{"formula": "CH2CCHCCH* → CHCCHCCH* + H* on Ir(100)", "xc": "RPBE//rev-vdW-DF2", "forward activation barrier from the adsorbed reactant [eV]": 0.70, "transition-state energy relative to the gas-phase reactant [eV]": -3.54}
{"formula": "reaction Ru(cymene)(tmm)* → Ru(cymene)* + tmm* on Ru(0001) precovered with 7.5 NH per nm²", "case": "1.59 nm² cell, cymene: p-cymene, tmm: trimethylenemethane", "xc": "RPBE//rev-vdW-DF2", "remark": "the layer has a lower arrangement that the search missed; the layer rearranges into a lower form than its reference; only an estimate, as no saddle converged; the reactant is unbound in this method, so this means little", "forward activation barrier from the adsorbed reactant [eV]": 3.73}